| Formula | Space group | Case | Theory | Cell volume per atom [Å3/atom] |
|---|---|---|---|---|
| iridium sesquiselenide | No. 60 | biaxially strained by +1.5% in the (001) plane | SevenNet-0 (machine-learned potential) | 18.7 |